| crystal | symmetry | functional | remark | ΔEf [eV/atom] |
|---|---|---|---|---|
| V2RhGa | P4/mmm, tetragonal | PBEsol+SOC | doubtful: it includes the strain energy of another functional's geometry | -0.35 |
| Pt5ZnSe | P4/mmm | HSE06 | - | -0.31 |
| Ga2AlAs3 | P-3m1 | PET-MAD-S 1.6 (machine-learned potential) | - | -0.10 |
| Ga3AlAs3Sb | R3m, rhombohedral | r2SCAN+D3(BJ) | doubtful: it includes the strain energy of another functional's geometry | -0.38 |
| Ba2AlNbO6 | Fm-3m | HSE06 | - | -3.03 |
| Sc2RuZn2 | I4/mmm, tetragonal | BEEF-vdW | - | -0.44 |
| TiTe2S | P2_1/m, monoclinic | rVV10 | - | -0.66 |
| CsGaS2 | I4/mcm, tetragonal | PBEsol | - | -1.00 |
| TaMoRu3Ir3 | P-6m2, hexagonal | r2SCAN | - | -0.38 |
| Ag2H6N2IBr | Pm | r2SCAN | - | -0.42 |
| ordered HgSe0.375Te0.625 | P3m1, trigonal | r2SCAN | - | -0.20 |
| CsBeAs | P4/nmm, tetragonal | HSE06 | doubtful: it includes the strain energy of another functional's geometry | -0.36 |